PET-OMat-S (machine-learned potential) gives Au2AgGa [I4/mmm] (on the lattice of Pt2AgGa) (remark: without LO-TO splitting) an ω_max(Γ) of 193 cm-1. PET-OMat-S (machine-learned potential) predicts that tetragonal YPt2Pd [P4/mmm, No. 123] has a Hill shear modulus of 63.38 GPa, a Hill Young's modulus EH of 166.9 GPa, an elastic stiffness coefficient c11 of 206.9 GPa, an elastic stiffness coefficient c12 of 122.2 GPa, an elastic stiffness coefficient c13 of 122.9 GPa and an elastic stiffness coefficient c33 of 218.2 GPa. MS0 predicts that Cd5HgZn2S8 [P3m1] (remark: doubtful: it includes the strain energy of another functional's geometry) has a ΔHf of -0.61 eV/atom. PBEsol predicts that tetragonal Y2RuZn2 [I4/mmm, No. 139] has a lowest q = 0 optical phonon frequency ν_opt (minus sign if imaginary) of 86.94 cm-1. PBEsol predicts that SnGe3Si6 [Imm2] has a ΔHf of 0.05 eV/atom. r²SCAN+D3(BJ) predicts that trigonal Cd2Al2Se5 [P-3m1, No. 164] (using the Mg2Al2Se5 cell parameters) (remark: without LO-TO splitting) has an ω_max(Γ) of 487 cm-1. r2SCAN gives tetragonal Co2RuAl3 [P4/mmm, No. 123] a cell length a of 2.890 Å, a lattice parameter c of 8.623 Å, a ρ of 6.912 g/cm^3 and an average nearest-neighbour interatomic distance of 2.488 Å. PET-MAD-S 1.6 (machine-learned potential) predicts that In4Al3P4Bi3 [R3m] has a mean atomic volume of 28.2 Å3/atom. LDA gives orthorhombic Mg2BiAsO6 [Cmcm, No. 63] (remark: doubtful: it includes the strain energy of another functional's geometry) a ΔHf of -2.23 eV/atom. HSE06 predicts that TaMnCoGa [F-43m] has a mean atomic volume of 12.7 Å3/atom. HSE06 gives CoSnCl6 [R-3] an effective mass of electrons of 0.75 m_0. r²SCAN+SOC predicts that CdGaPSe [R3m] has a calculated energy gap of 0.98 eV.